Computed values

polar orthorhombic (Pca21) HfO2 with Ba on 3.12% of the cation sites and compensating vacancies on 1.56% of the O sites, (001) film at +1% biaxial strain, one quasi-random Hf31BaO63 cell, uniform polarization reversal with oxygen crossing the cation planes, through Pbcm
functional: DFT-PBEsol
remark: not checked against measurements
polarization reversal barrier: 162.4 meV per formula unit
energy of the polarization-reversed state with respect to the starting state, for a fixed dopant arrangement: -0.1 meV per formula unit
P_s along c (ΔP/2): 66.1 μC/cm²